Computed values

According to DFT (r2SCAN), RbNbO3 (rubidium niobate) [Pm-3m] has a magnetic moment of 0.0 μB/atom.